We ran HSE06 on ordered Si0.5Sn0.5 (P6_3mc) and found that its computed E_g^dir is 0.965 eV.
When Cd2Zn3S2Se3 (Imm2) (uniaxial strain ε = -1.5% along [010]) is calculated with DD-PBE0, the computed E_g^dir is 2.072 eV.
When B3N2P (I-4m2) (+0.75% biaxial strain in the (110) plane) is calculated with DD-r²SCANH, the computed E_g^dir is 2.791 eV.
We ran LDA on LiZrIrPb (F-43m) and found that its computed E_g^dir is 1.902 eV.